crystal & system & theory & remark & energy relative to the polar Pca21 phase [meV per formula unit] \\
\hline
tetragonal (P42/nmc) ZrO2 with Ti on 3.12% of the cation sites & stress-free, one quasi-random Zr31TiO64 cell & HSE06 on r²SCAN+rVV10 geometries & the same calculation in r2SCAN+rVV10 missed its lab check & 24.8 \\
tetragonal (P42/nmc) Hf0.5Zr0.5O2 with Ti on 3.12% of the cation sites & stress-free, one quasi-random Zr16Hf15TiO64 cell & HSE06 on r²SCAN+rVV10 geometries & the same calculation in r2SCAN+rVV10 missed its lab check & 45.1 \\
P42/nmc-phase Hf$_{0.5}$Zr$_{0.5}$O$_2$ whose cation sites are 18.8% Ga and whose O sites are 4.69% vacant, the vacancies compensating the dopant & stress-free, Hf$_{13}$Zr$_{13}$Ga$_6$O$_{61}$ SQS supercell, one configuration & r2SCAN & the same calculation in r2SCAN+rVV10 missed its lab check; the tetragonal cell is distorted, and is tetragonal only on average & -56.4 \\
non-polar orthorhombic (Pbcn) Hf0.5Zr0.5O2 with In on 12.5% of the cation sites and Ta on 12.5% of the cation sites & stress-free, one quasi-random Hf12Zr12In4Ta4O64 cell & PBEsol & not checked against measurements & 37.6 \\
tetragonal (P42/nmc) Hf0.5Zr0.5O2 with Y on 6.25% of the cation sites, compensating vacancies on 1.56% of the O sites and uncompensated vacancies on 1.56% of the O sites & stress-free, one quasi-random Hf15Zr15Y2O62 cell & r2SCAN & the same calculation in r2SCAN+rVV10 missed its lab check; the tetragonal cell has distorted in this method & 15.4 \\
nonpolar orthorhombic Pbcn Hf$_{0.5}$Zr$_{0.5}$O$_2$ co-doped with 6.25% Y on the cation sublattice and 3.12% F on the anion sublattice & stress-free, Hf$_{15}$Zr$_{15}$Y$_2$O$_{62}$F$_2$ SQS supercell, one configuration & HSE06 on r²SCAN+rVV10 geometries & not checked against measurements & 35.7 \\
tetragonal (P42/nmc) HfO2 with Zr on 25% of the cation sites & stress-free, one quasi-random Hf24Zr8O64 cell & LDA & the same calculation in r2SCAN+rVV10 missed its lab check & 53.7 \\
nitrogen-substituted HfO$_2$ in the antipolar orthorhombic Pbca structure (3.12% of anion sites substituted, compensating vacancies on 1.56% of oxygen sites) & unstrained Hf$_{32}$O$_{61}$N$_2$ supercell & r²SCAN+rVV10 & not checked against measurements & -16.1 \\
indium- and tantalum-codoped ZrO$_2$, space group Pbcn (No. 60), cation-site fractions 12.5% In and 12.5% Ta & stress-free, Zr$_{24}$In$_4$Ta$_4$O$_{64}$ SQS supercell, one configuration & r2SCAN & not checked against measurements & 16.2 \\
Hf$_{0.5}$Zr$_{0.5}$O$_2$ in the antipolar Pbca structure with a cation-site Si doping level of 6.25% & stress-free, Hf$_{15}$Zr$_{15}$Si$_2$O$_{64}$ SQS supercell, one configuration & r²SCAN+rVV10 & not checked against measurements & 15.0 \\
antipolar orthorhombic (Pbca) ZrO2 with Y on 12.5% of the cation sites, Ce on 6.25% of the cation sites and compensating vacancies on 3.12% of the O sites & stress-free, one quasi-random Zr26Y4Ce2O62 cell & r²SCAN+rVV10 & not checked against measurements; the polar phase is strongly distorted; the antipolar phase is strongly distorted & 0.9 \\
aluminum- and niobium-codoped Hf$_{0.5}$Zr$_{0.5}$O$_2$, space group Pbcn (No. 60), cation-site fractions 12.5% Al and 12.5% Nb & stress-free, Hf$_{12}$Zr$_{12}$Al$_4$Nb$_4$O$_{64}$ SQS supercell, one configuration & r²SCAN+rVV10 & not checked against measurements & 13.5 \\
calcium-doped Hf$_{0.5}$Zr$_{0.5}$O$_2$, monoclinic P21/c polymorph, 9.38% cation-site substitution, 4.69% of O sites vacant as compensation & stress-free, Zr$_{15}$Hf$_{14}$Ca$_3$O$_{61}$ SQS supercell, one configuration & PBEsol & not checked against measurements; a more distorted form of the stress-free polar phase is lower & -53.5 \\
monoclinic (P21/c) HfO2 with Pb on 6.25% of the cation sites and compensating vacancies on 3.12% of the O sites & stress-free, one quasi-random Hf30Pb2O62 cell & r2SCAN & not checked against measurements & -24.4 \\
vacancy-compensated antipolar Pbca-Hf$_{0.5}$Zr$_{0.5}$O$_2$ (12.5 cation% Gd, 6.25 cation% Ce, 3.12% of O sites vacant) & stress-free, Hf$_{13}$Zr$_{13}$Gd$_4$Ce$_2$O$_{62}$ SQS supercell, one configuration & r²SCAN+rVV10 & not checked against measurements; the polar phase is strongly distorted; a more distorted form of the stress-free polar phase is lower; the antipolar phase is strongly distorted & -19.0 \\
Hf$_{0.5}$Zr$_{0.5}$O$_2$ in the antipolar Pbca structure with a cation-site Ti doping level of 18.8% & stress-free, Hf$_{13}$Zr$_{13}$Ti$_6$O$_{64}$ SQS supercell, one configuration & PBEsol & not checked against measurements & -5.4 \\
antipolar orthorhombic Pbca ZrO$_2$ with cation fractions of 3.12% lanthanum and 3.12% tantalum & stress-free, Zr$_{30}$LaTaO$_{64}$ SQS supercell, one configuration & PBEsol & not checked against measurements & -11.8 \\
monoclinic (P21/c) Hf$_{0.5}$Zr$_{0.5}$O$_2$ with La on 3.12% and Y on 3.12% of cation sites and compensating vacancies on 1.56% of O sites & stress-free, Hf$_{15}$Zr$_{15}$LaYO$_{63}$ SQS supercell, one configuration & r²SCAN+rVV10 & not checked against measurements & -20.4 \\
antipolar orthorhombic (Pbca) Hf0.5Zr0.5O2 with Yb on 18.8% of the cation sites and compensating vacancies on 4.69% of the O sites & stress-free, one quasi-random Hf13Zr13Yb6O61 cell & r2SCAN & not checked against measurements; the polar phase is strongly distorted; a more distorted form of the stress-free antipolar phase is lower & -4.3 \\
antipolar orthorhombic Pbca HfO$_2$ with cation fractions of 12.5% aluminum and 12.5% tantalum & stress-free, Hf$_{24}$Al$_4$Ta$_4$O$_{64}$ SQS supercell, one configuration & r²SCAN+rVV10 & not checked against measurements & 16.5 \\
tetragonal ZrO$_2$ in P42/nmc with Sn at 6.25% of the cation sites and uncompensated O vacancies at 3.12% of the O sites & stress-free, Zr$_{30}$Sn$_2$O$_{62}$ SQS supercell, one configuration & HSE06 on r²SCAN+rVV10 geometries & the same calculation in r2SCAN+rVV10 missed its lab check & 9.9 \\
antipolar orthorhombic Pbca ZrO$_2$ with cation fractions of 6.25% lutetium and 6.25% tantalum & stress-free, Zr$_{28}$Lu$_2$Ta$_2$O$_{64}$ SQS supercell, one configuration & r2SCAN & not checked against measurements & -10.3 \\
ytterbium-doped Hf$_{0.5}$Zr$_{0.5}$O$_2$, monoclinic P21/c polymorph, 6.25% cation-site substitution, 1.56% of O sites vacant as compensation & stress-free, Hf$_{15}$Zr$_{15}$Yb$_2$O$_{63}$ SQS supercell, one configuration & LDA & not checked against measurements & -35.9 \\
ZrO$_2$ in the monoclinic P21/c phase, La substituting on 12.5% of cation sites and F on 6.25% of anion sites & stress-free, Zr$_{28}$La$_4$O$_{60}$F$_4$ SQS supercell, one configuration & LDA & not checked against measurements & -15.4 \\